First-principles data

With r²SCAN, we obtain for Sr2Pd2Ga (space group C2/c) a Sr-4d N(E<sub>F</sub>) per eV per Sr atom of 0.18, a Pd-4d N(E<sub>F</sub>) per eV per Pd atom of 0.080, a Ga-4s N(E<sub>F</sub>) per eV per Ga atom of 0.028 and a Ga-4p N(E<sub>F</sub>) per eV per Ga atom of 0.34.